Calculations on As incorporated on the N sublattice (next to 3 Nb and 3 V) in Nb3V2N5 [P-6m2] (1 out of 20) with rMS-RPBEl (remark: doubtful: it includes the strain energy of another functional's geometry) yield a substitution energy E_sub of 4.2 eV. Calculations on Bi substituting for As (site 2 of 2) in Ga7P3As4 [R3] (1 in 8) with vdW-DF2 (remark: doubtful: it includes the strain energy of another functional's geometry) yield a substitution energy E_sub of 1.2 eV. Calculations on Zn substituting for Au in Pd2AuIn [P4/mmm] (1 in 8) with HSE06 hybrid DFT yield a substitution energy E_sub of -0.4 eV. Calculations on Eu incorporated on the Y sublattice (site 2 of 4) in Ba3Y4O9 [R3] (1 out of 8) with r2SCAN meta-GGA yield a substitution energy E_sub of 2.1 eV. With r2SCAN meta-GGA, we obtain for Pb incorporated on the Sn sublattice in Y2SnTe4 [P-1] (1 out of 5) a substitution energy E_sub of -0.6 eV. Calculations on Cd incorporated on the Ag sublattice in YAgS2 [P2/m] (1 out of 8) with HSE06 hybrid DFT (remark: doubtful: it includes the strain energy of another functional's geometry) yield a substitution energy E_sub of 1.0 eV. Calculations on Ge incorporated on the Ga sublattice (site 1 of 2) in InGaAlP3 [Pm] (1 out of 4) with MACE-MPA-0 (machine-learned potential) yield a substitution energy E_sub of 1.3 eV. With PET-OMat-S (machine-learned potential), we obtain for Lu incorporated on the Sc sublattice (site 3 of 4) in Sc5Ga3 [C2/m] (1 out of 20) a substitution energy E_sub of 0.1 eV. Calculations on Be incorporated on the Mg sublattice in CaIrO3-type MgSiO3 (1 out of 6) with DFT-LDA (remark: doubtful: it includes the strain energy of another functional's geometry) yield a substitution energy E_sub of 1.1 eV. Calculations on Ge incorporated on the In sublattice (site 2 of 2) in BaIrIn2 [R3m] (1 out of 16) with PET-OMAD-S (machine-learned potential) yield a substitution energy E_sub of -0.2 eV. With r2SCAN meta-GGA, we obtain for Hg incorporated on the Ga sublattice in Fe3Ga2 [R-3m] (1 out of 14) (remark: doubtful: the reference from which the result counts may be unsound) a substitution energy E_sub of 1.4 eV. Calculations on Mo substituting for Ti in Hf2TiInN [P4/mmm] (1 in 6) with HSE06 hybrid DFT (remark: doubtful: it includes the strain energy of another functional's geometry) yield a substitution energy E_sub of 1.0 eV. Calculations on Cu incorporated on the Ga sublattice in hexagonal YGaO3 [P6_3cm] (1 out of 6) with optPBE-vdW yield a substitution energy E_sub of 3.8 eV. With PET-OMat-S (machine-learned potential), we obtain for Zr incorporated on the Sr sublattice in SrY3Zn4 [P4/mmm] (1 out of 4) a substitution energy E_sub of -0.1 eV. Calculations on Rh incorporated on the Pb sublattice in PbO [P4/nmm] (1 out of 16) with rVV10 yield a substitution energy E_sub of 2.3 eV. Calculations on Cd substituting for Cu (site 1 of 3) in Pt3Cu5 [Cmmm] (1 in 20) with PET-MAD-S 1.6 (machine-learned potential) yield a substitution energy E_sub of -0.1 eV. With r2SCAN meta-GGA, we obtain for Zn incorporated on the In sublattice in La4InTe3 [I4/mmm] (1 out of 4) a substitution energy E_sub of 0.9 eV. Calculations on Ge substituting for Si in Y4SiAsS2 [P2/m] (1 in 4) with PET-OMAD-S (machine-learned potential) yield a substitution energy E_sub of -0.4 eV. With HSE06 hybrid DFT, we obtain for Co incorporated on the Fe sublattice in ScFeSi [P4/nmm] (1 out of 8) a substitution energy E_sub of -1.2 eV. With DFT (PBEsol), we obtain for Zr substituting for Y (7-fold site) in Y4Ir2Pd [R-3m] (1 in 16) a substitution energy E_sub of 0.3 eV. With DFT (PBEsol), we obtain for Cd incorporated on the Mg sublattice (20-fold site) in MgNi3 [C2/m] (1 out of 9) a substitution energy E_sub of 0.8 eV. Calculations on Cd incorporated on the Ga sublattice (site 2 of 3) in Ba2Au3Ga4Ge [C222] (1 out of 12) with MS-PBEl (remark: doubtful: it includes the strain energy of another functional's geometry) yield a substitution energy E_sub of 0.4 eV. Calculations on Ge incorporated on the Bi sublattice in Ca4BiTe2I [I4/mmm] (1 out of 4) with MACE-MPA-0 (machine-learned potential) yield a substitution energy E_sub of 0.9 eV. With HSE06 hybrid DFT, we obtain for Ge incorporated on the As sublattice in Sr5BiAs2 [Fmmm] (1 out of 8) a substitution energy E_sub of 1.8 eV.